Computed values

Crystal & Symmetry & Method & Result \\
\hline
AgTiSnS$_4$ & Imma, no. 74 & HSE06 & theoretical smallest direct gap 0.91 eV \\
Tb2Rh3Si5 & C2/c & r2SCAN & single-crystal elastic constant C44 82.7 GPa; single-crystal elastic constant C55 75.7 GPa; single-crystal elastic constant C66 95.6 GPa; single-crystal elastic constant C15 14.5 GPa; single-crystal elastic constant C25 0.2 GPa; single-crystal elastic constant C35 0.7 GPa \\
YbZrSi$_2$O$_7$ & C2, no. 5 & r2SCAN shifted to the HSE06 gap + SOC & real part of the refractive index for E ∥ b at 589 nm 2.99; refractive index (589 nm, nearly ⊥ ab plane) 1.86; index of refraction at 589 nm along a principal axis tilted 8° from a 2.94 \\
Ga$_2$HfBr$_4$Cl$_2$ & C2/m, no. 12 & r2SCAN+rVV10 & number of electrons in occupied 3p states per Cl atom 5.4; normalized first moment of the occupied Cl 3p projected density of states about the VBM -2.38 eV \\